{"formula": "non-crystalline (ZrO2)0.79(TiO2)0.21", "xc": "r2SCAN+rVV10", "remark": "a learned potential made the glass", "mass density (ρ) [g/cm^3]": 5.27}
{"formula": "non-crystalline (In2O3)0.62(Al2O3)0.38", "xc": "r2SCAN+rVV10", "remark": "a learned potential made the glass", "mass density (ρ) [g/cm^3]": 5.60}
{"formula": "non-crystalline Al0.6Hf0.4O1.035N0.443", "xc": "r2SCAN+rVV10", "remark": "a learned potential made the glass", "mass density (ρ) [g/cm^3]": 6.275, "Young's modulus (Y) [GPa]": 175.105, "mean cation coordination number": 5.017, "average distance between bonded atoms [Å]": 1.976, "E_form [eV per atom]": -2.797}
{"formula": "amorphous Ti74Nb20Ta6 oxide", "xc": "r2SCAN+rVV10", "remark": "a learned potential made the glass", "mass density (ρ) [g/cm^3]": 4.43}
{"formula": "amorphous Ti34La8Te58 oxide", "xc": "r2SCAN+rVV10", "remark": "a learned potential made the glass", "mass density (ρ) [g/cm^3]": 5.058, "Young's modulus (Y) [GPa]": 59.581, "mean cation coordination number": 4.727, "average distance between bonded atoms [Å]": 2.010, "E_form [eV per atom]": -2.052}
{"formula": "non-crystalline (Nb2O5)0.53(Ta2O5)0.47", "xc": "r2SCAN+rVV10", "remark": "a learned potential made the glass", "mass density (ρ) [g/cm^3]": 5.575, "Young's modulus (Y) [GPa]": 72.535, "mean cation coordination number": 5.560, "average distance between bonded atoms [Å]": 1.955, "E_form [eV per atom]": -2.911}
{"formula": "non-crystalline Ge35Te35Se30 (at.%)", "xc": "r2SCAN+rVV10", "remark": "a learned potential made the glass", "mass density (ρ) [g/cm^3]": 4.93}
{"formula": "amorphous Sb53As10Te30S7", "xc": "r2SCAN+rVV10", "remark": "a learned potential made the glass", "mass density (ρ) [g/cm^3]": 5.744, "Young's modulus (Y) [GPa]": 23.955, "⟨CN⟩": 2.800, "average distance between bonded atoms [Å]": 2.819, "E_form [eV per atom]": 0.038}
{"formula": "non-crystalline (Al2O3)0.422(SiO2)0.438(B2O3)0.141", "xc": "r2SCAN+rVV10", "remark": "a learned potential made the glass", "mass density (ρ) [g/cm^3]": 2.540, "Young's modulus (Y) [GPa]": 88.465, "mean cation coordination number": 4.017, "average distance between bonded atoms [Å]": 1.689, "E_form [eV per atom]": -2.986}
{"formula": "non-crystalline (TiO2)0.624(Ga2O3)0.176(SiO2)0.2", "xc": "r2SCAN+rVV10", "remark": "a learned potential made the glass", "mass density (ρ) [g/cm^3]": 3.86}
{"formula": "non-crystalline In19Ge49Te32 (at.%)", "xc": "r2SCAN+rVV10", "remark": "a learned potential made the glass", "mass density (ρ) [g/cm^3]": 5.72}
{"formula": "a-Fe73Si5B22 (at.%)", "xc": "r²SCAN", "remark": "a learned potential made the glass", "mass density (ρ) [g/cm^3]": 7.103, "⟨CN⟩": 11.985, "average distance between bonded atoms [Å]": 2.457, "E_form [eV per atom]": -0.021}
{"formula": "non-crystalline Ge24Si36Te40 (at.%)", "xc": "r2SCAN+rVV10", "remark": "a learned potential made the glass", "mass density (ρ) [g/cm^3]": 4.53}
{"formula": "amorphous Zr64Si36", "xc": "r²SCAN", "remark": "a learned potential made the glass", "mass density (ρ) [g/cm^3]": 5.747, "⟨CN⟩": 11.83, "average distance between bonded atoms [Å]": 3.045, "E_form [eV per atom]": -0.581}
{"formula": "non-crystalline Ge32Te47Se21 (at.%)", "xc": "r2SCAN+rVV10", "remark": "a learned potential made the glass", "mass density (ρ) [g/cm^3]": 5.069, "Young's modulus (Y) [GPa]": 19.538, "⟨CN⟩": 2.683, "average distance between bonded atoms [Å]": 2.581, "E_form [eV per atom]": -0.017}
{"formula": "non-crystalline Hf0.51Y0.28Al0.21O0.753N0.668", "xc": "r2SCAN+rVV10", "remark": "a learned potential made the glass", "mass density (ρ) [g/cm^3]": 7.34}
{"formula": "non-crystalline (Al2O3)0.456(SiO2)0.4(Y2O3)0.144", "xc": "a learned potential", "mass density (ρ) [g/cm^3]": 3.223, "total atom concentration [atoms/nm³]": 79.108, "mean cation coordination number": 4.671}
{"formula": "a-Fe44Co36B20 (at.%)", "xc": "r²SCAN", "remark": "a learned potential made the glass", "mass density (ρ) [g/cm^3]": 7.765, "⟨CN⟩": 12.185, "average distance between bonded atoms [Å]": 2.443, "E_form [eV per atom]": 0.004}
{"formula": "non-crystalline (SiO2)0.901(Al2O3)0.055(P2O5)0.044", "xc": "r2SCAN+rVV10", "remark": "a learned potential made the glass", "mass density (ρ) [g/cm^3]": 2.304, "Young's modulus (Y) [GPa]": 70.871, "mean cation coordination number": 3.995, "average distance between bonded atoms [Å]": 1.625, "E_form [eV per atom]": -2.914}
{"formula": "non-crystalline Ge10Sb24Se66 (at.%)", "xc": "r2SCAN+rVV10", "remark": "a learned potential made the glass", "mass density (ρ) [g/cm^3]": 4.830, "Young's modulus (Y) [GPa]": 18.276, "⟨CN⟩": 2.543, "average distance between bonded atoms [Å]": 2.540, "E_form [eV per atom]": -0.171}
{"formula": "amorphous Ge50Ga16S34", "xc": "r2SCAN+rVV10", "remark": "a learned potential made the glass", "mass density (ρ) [g/cm^3]": 4.29}
{"formula": "amorphous hafnium silicon zirconium oxynitride (Si/(Hf+Si+Zr) = 0.2, Zr/(Hf+Si+Zr) = 0.16, N/(N+O) = 0.12)", "xc": "r2SCAN+rVV10", "remark": "a learned potential made the glass", "mass density (ρ) [g/cm^3]": 7.583, "Young's modulus (Y) [GPa]": 130.679, "mean cation coordination number": 5.791, "average distance between bonded atoms [Å]": 2.054, "E_form [eV per atom]": -3.284}
{"formula": "non-crystalline Ge6Sb11Te10Se73 (at.%)", "xc": "r2SCAN+rVV10", "remark": "a learned potential made the glass", "mass density (ρ) [g/cm^3]": 4.684, "Young's modulus (Y) [GPa]": 14.741, "⟨CN⟩": 2.304, "average distance between bonded atoms [Å]": 2.495, "E_form [eV per atom]": -0.029}
{"formula": "non-crystalline (MgO)0.613(SiO2)0.312(Al2O3)0.075", "xc": "a learned potential", "mass density (ρ) [g/cm^3]": 2.782, "total atom concentration [atoms/nm³]": 83.165, "mean cation coordination number": 4.534}